According to TASK, an O vacancy with added Se near the interface of amorphous SiO2 on amorphous InGaZnO4 (0.8 Å into the amorphous InGaZnO4 from interface 1) (remark: one site in one model; the glass itself may hold the carrier; includes a wider rearrangement of the stack; the same calculation in HSE06 missed its lab check) has a (+4/+3) charge transition level above the a-InGaZnO4 VBM of 0.61 eV and a (+3/+2) charge transition level above the a-InGaZnO4 VBM of 0.74 eV.

According to transition-state theory on HSE06-D3(BJ)//r²SCAN+rVV10 with a ωB97M-V cluster correction, the reaction Si-H* + Zr(MeCp)2Me(OMe) → Si-Zr(MeCp)2(OMe)* + CH4 (ligand exchange on a hydrogen-ended surface) on Si(100)-(2×1), with one H on each dimer atom (1.18 nm² cell) (remark: not checked against measurements; crowded by its periodic images) has a log10 surface reaction rate constant (s⁻¹, from the adsorbed state, 100 °C) of -7.5, a log10 surface reaction rate constant (s⁻¹, from the adsorbed state, 200 °C) of -3.2, a log10 surface reaction rate constant (s⁻¹, from the adsorbed state, 300 °C) of -0.4 and a log10 surface reaction rate constant (s⁻¹, from the adsorbed state, 400 °C) of 1.6.

At the r²SCAN level, P migration by the interstitial mechanism in TiSi (space group Pnma) (at the highest saddle for diffusion along [010], P next to 2 Ti and 2 Si) shows a shortest P-Ti interatomic distance of 2.15 angstrom, a shortest P-Si interatomic distance of 2.24 angstrom, a distance from P to the nearest ideal Ti lattice site of 1.59 angstrom and a phosphorus hopping distance of 2.57 angstrom.

At the LC-ωPBE-D3(BJ)/SMD//B3LYP-D4 level, Si–O bond cleavage in Si(OSiH3)F2-OSiH3 (a cluster model of SiO2) by OH⁻ in aqueous solution (1 further explicit water, etchant at 1 mol/L, associative path) (remark: this method missed its lab check; with so few waters the barrier may be far off) shows a Gibbs energy of activation at 25 °C taken as the largest increase from the reactants or any preceding minimum of 67.7 kJ mol⁻¹ and a log10(k_Eyring/s⁻¹) per bond at 25 °C with 1 mol/L etchant of 0.9.

According to r²SCAN+rVV10, a C atom (in C6H17HfN2O; bonded to 3 H and N; C-N 1.47 Å) of the adsorbed product of the step O-Hf(NEtMe)3* + H2O → O-Hf(NEtMe)2(OH)* + HNEtMe (earlier: Hf(NEtMe)4 binds at O-H and loses NEtMe as HNEtMe) on amorphous InGaZnO4 with 6.9 OH per nm² (coverage 0.86 per nm²) (remark: one small patch, and a learned potential made the glass; the surface is metastable, as it has a lower form; the product may have lower forms) has a d_C-H of 1.09 angstrom and a height along the surface normal, measured from the adsorbate-free slab's topmost heavy atom of 1.5 angstrom.

At the HSE06 level, a Ga dopant on a Hf site next to the H interstitial in ordered Hf0.5Zr0.5O2 (space group No. 7) (polar orthorhombic phase, Hf and Zr in alternate (001) planes, charge -1, spin 1/2, about C1 symmetry, nucleus: H with 1 O at 1.02 Å, 1 Ga at 1.90 Å and 1 Hf at 2.56 Å, part of the defect, 1.9 Å from the atom with the most spin) (remark: this charge is never the stable one) shows a ¹H isotropic hyperfine coupling constant of 42.5 MHz, an axial component b of the ¹H hyperfine tensor (with A∥ = a + 2b) of 30.7 MHz, a Voronoi spin population of the atom of 0.235 electrons, an integrated s spin density inside the atomic PAW sphere of 0.013 electrons and a N_p↑ − N_p↓ in the atom's PAW sphere of 0.020 electrons.

According to PBE0-D3(BJ)/SMD//B3LYP-D4, aq. HO2⁻ oxidation of Si(SiH3)F2-SiH3 (Si-Si bond, Si cluster model) (4 further explicit waters, etchant at 1 mol/L, multistep oxidation) (remark: this method missed its lab check) has a complexation free energy at 25 °C (reactant complex minus separated reactants) of 22.6 kJ mol⁻¹, a Gibbs free energy change for forming the intermediate adduct from the separated reactants at 25 °C of -40.5 kJ mol⁻¹, a Gibbs free energy change from the separate reactants to transition state 2 (Si–O bond formation, Si–Si and O–O bond rupture, H transfer) at 25 °C of -21.3 kJ mol⁻¹ and a ΔG(separated reactants → product complex) at 25 °C of -562.0 kJ mol⁻¹.

At the r²SCAN level, polar orthorhombic (Pca21) ZrO2 with Si on 3.12% of the cation sites and Ce on 3.12% of the cation sites (stress-free, one quasi-random Zr30SiCeO64 cell) (remark: not checked against measurements) shows an ε_∞ (mean) of 5.04.

At the r²SCAN level, Si on La's site next to interstitial H in hexagonal La2O3 (space group P-3m1) (charge 0) (remark: such values missed their lab check, which had only other elements) shows a La 3d E_B(defective) − E_B(pristine) in the initial-state picture for an atom 2.0 Å from the defect centre of 0.23 eV, an initial-state chemical shift of the La 3d binding energy with respect to the defect-free host, averaged over 2 atoms located 2.5 Å from the center of the defect of 0.28 eV and a La 3d E_B(defective) − E_B(pristine) in the initial-state picture for an atom 4.8 Å from the defect centre of 0.19 eV.

At the r²SCAN level, the Mg-decorated Σ3(111)/[1-10] coherent twin GB in fcc-Al (1.21 solute atoms per nm²) (remark: this method missed its lab check; the solute's site lies off the boundary plane) shows a ΔE_seg of the lowest-energy segregation site vs. the most stable bulk Al site (negative = favourable) of -0.03 eV.

At the r²SCAN ΔSCF on HSE06 geometries level, an In atom (bonded to 4 O at 2.11 to 2.19 Å and 1 S at 2.57 Å; bonded to the added S; 0.8 Å into the amorphous Al2O3 from the interface) at an O vacancy with added S (charge +2; 1.6 Å into the amorphous InGaZnO4 from the interface) in a stack of a-Al2O3/a-InGaZnO4 stack (remark: atoms' shifts narrowly missed their lab check; one small model of the interface; the band offset between the layers probably has the wrong sign) shows a ΔBE(In 3d) vs. the interior mean of defect-free amorphous InGaZnO4 of 0.67 eV.

According to LAK on r²SCAN geometries, an O atom (bonded to 4 In; to 3 In without the defect; 3.20 Å from the defect) at an O vacancy (charge 0; the missing O was bonded to 3 In and 1 Zn; nearest metals In at 1.7 Å, Zn at 1.9 Å, In at 2.5 Å, In at 2.6 Å and In at 3.2 Å) in amorphous In-Ga-Zn oxide (In:Ga:Zn = 2:1:3) (remark: such values missed their lab check; a learned potential made the glass; includes a lasting rearrangement of the glass) has a ¹⁷O NMR quadrupolar coupling parameter C_Q of -2.22 MHz.

At the optB88-vdW//rev-vdW-DF2 level, the TiSi2(131) surface step SiBr2I2(ad) → SiBr2I(ad) + I(ad) (Strukturbericht C54, Si/Ti-terminated, cell edges a < b < c) (remark: the same calculation in rev-vdW-DF2 missed its lab check; it probably has a faster way to split; a reactant or product has no intact minimum; further bonds break past the saddle) shows an apparent activation barrier, referenced to the gas-phase reactant of -2.80 eV.

At the BEEF-vdW on rev-vdW-DF2 geometries level, an ordered monolayer of the alcohol C4H10O (R-OH → RO* + H*, R = butyl, H* on a surface anion) on bare tetragonal SrTiO3(001), TiO2-ended (4.95 molecules per nm², 3 per cell) (remark: not checked against measurements; protons moved, so the layer isn't quite the equation's product) shows a reaction energy per molecule relative to the uncoated surface and gas-phase molecules (negative = favorable) of -1.30 eV.

At the PBEsol + non-self-consistent spin-orbit coupling on rescaled r²SCAN geometries level, a suspended 0.45 nm diameter [100]-oriented nanowire of Pt2Si (diplatinum silicide) (space group No. 139) (4 atoms per repeat, as Pt2Si2, 300 K, current along the wire) (remark: not checked against measurements) shows a ballistic conductance G_b with E_F shifted by -0.2 eV of 2.20 G₀, a ballistic conductance G_b with E_F shifted by -0.1 eV of 1.75 G₀, a ballistic conductance G_b with E_F shifted by +0.1 eV of 1.83 G₀ and a ballistic conductance G_b with E_F shifted by +0.2 eV of 1.99 G₀.

At the r²SCAN molecular dynamics level, the recoil ejection of SiO from the surface of Si0.5Ge0.5(100)-(2×1), with one H on each dimer atom, then modified (added O: 6.5 per nm²) (kick along the outward normal to the group SiO as a whole with ligands that it shared with its neighbours, which has 2 Si-Si, 1 Si-Ge and 1 O-Si bonds to the surface and whose Si lies 3.56 Å below the highest atom, 1.22 nm² cell at 0 K, one trajectory after a recoil of 11.18 eV) shows a local moment μ(SiO) (within atomic spheres, t = 88.03 fs) of 0.11 μ_B, a local moment μ(SiO) (within atomic spheres, t = 106.03 fs) of 0.09 μ_B, a local moment μ(SiO) (within atomic spheres, t = 125.53 fs) of 0.09 μ_B, a local moment μ(SiO) (within atomic spheres, t = 148.03 fs) of 0.03 μ_B and a local moment μ(SiO) (within atomic spheres, t = 172.03 fs) of 0.02 μ_B.

At the r²SCAN level, Si diffusion in bulk Cu (remark: this method missed its lab check) shows a substitutional Si energy relative to the most stable Si site there of 0.00 eV and a relative energy of the substitutional Si–vacancy pair on Cu sites, referenced to the most stable Si state there of 1.04 eV.

According to r²SCAN + Kubo-Greenwood on PBEsol geometries, randomly placed Pt atoms on Ni sites in NiSi2 (space group Fm-3m) (2.9 per 100 lattice sites, or 9% of the Ni sites, atoms at rest, averaged over directions) (remark: the extrapolation to zero broadening is over 20% unsure) has a ρ_res of 15.1 micro-ohm cm and a ρ_res/c (c = defect concentration) of 5.2 μΩ cm per % of sites.

According to HSE06, a regular Ge-Ge bond with added H near the interface of GeO2 on Ge(001) (model 2) (0.0 Å into the Ge from interface 1) (remark: one site in one model) has a net spin magnetic moment in charge state 0 of 1 μ_B, a nearest-neighbour distance of the H atom (H–Ge), q = 0 of 1.653 angstrom, an intrinsic atomic orbital (IAO) partial charge of H in charge state 0 of -0.11 e and a highest Hirshfeld atomic spin density, on Ge, q = 0 of 0.23 μ_B.

At the RPBE ΔSCF on r²SCAN+rVV10 geometries level, a W atom (in F5W; bonded to 5 F, and to Co of the surface) of the adsorbed product of the step WF6 → WF5* + F* on pristine Co(0001) (coverage 1.19 per nm²) (remark: its lab check passed, but had no case like this; its calibration, in a metal, may not carry over; the product may have lower forms; about the mean of a spin-split line; less sure for a transition metal in a compound) shows a BE(W 4f7/2) relative to the Fermi edge with single-line experimental calibration of 33.64 eV.

At the LAK on r²SCAN geometries level, an O atom (bonded to 3 In and 1 Ga; 3.70 Å from the defect) at interstitial H (charge -1; as H on metal; nearest metals In at 1.8 Å, Ga at 2.5 Å, Ga at 2.8 Å, Ga at 2.9 Å and Ga at 3.0 Å) in amorphous indium-gallium oxide (2:1 In:Ga) (remark: such values missed their lab check; a learned potential made the glass; usually not the lowest form at this charge; includes a lasting rearrangement of the glass) shows a ¹⁷O NMR quadrupolar coupling parameter C_Q of 1.19 MHz.

At the r²SCAN molecular dynamics level, the recoil ejection of O from the surface of initially bare cubic TaN(100), then modified (N replaced by O: 1.3 per nm²) (kick along the outward normal to the O atom, which has 1 O-Ta bond to the surface and is outermost, 0.77 nm² cell at 0 K, one trajectory after a recoil of 9.049 eV) shows a kinetic energy of the oxygen atom's motion normal to the surface at 5.51 fs into the trajectory of 5.96 eV, a kinetic energy of the oxygen atom's motion normal to the surface at 12.94 fs into the trajectory of 2.89 eV, a kinetic energy of the oxygen atom's motion normal to the surface at 23.48 fs into the trajectory of 1.51 eV, a kinetic energy of the oxygen atom's motion normal to the surface at 35.14 fs into the trajectory of 0.94 eV and a kinetic energy of the oxygen atom's motion normal to the surface at 51.83 fs into the trajectory of 0.62 eV.

According to r²SCAN+rVV10, the reaction Ge-Se + HF → Ge-F + H-Se of one molecule with one Ge-Se bond in amorphous GeSe2 (at one 2.44 Å bond picked for a low transition state, with the attacked Ge bonded to 2 Se, and the leaving Se to 2 Ge at an angle of 94° to the bond, in the product) (remark: a learned potential made the glass; the attacked bond doesn't fully break) has a Bader charge on the attacked Ge atom of 1.04 e, an atoms-in-molecules (AIM) net charge of the leaving selenium of -0.18 e, a QTAIM charge of the molecule's F atom of -0.75 e and a net Bader charge on the transferring H of -0.01 e.

According to r²SCAN, an O atom (neighbours In at 2.14 Å (which has 5 O), In at 2.19 Å (5 O), In at 2.31 Å (4 O), In at 2.54 Å (6 O); 2.1 Å from the defect) at an O vacancy (charge 0; the missing O was bonded to 3 In; nearest metals In at 1.9 Å, In at 2.0 Å, In at 2.5 Å, Zn at 3.0 Å and Zn at 3.1 Å) in amorphous indium-zinc oxide (2:1 In:Zn) (remark: not checked against measurements; a learned potential made the glass; with the core hole its sign may differ) has an initial-state O 1s core-level binding energy shift relative to the O average in the defect-free film of 0.47 eV and a ΔE_B(O 1s, initial state) with respect to the same site in the defect-free cell of 0.47 eV.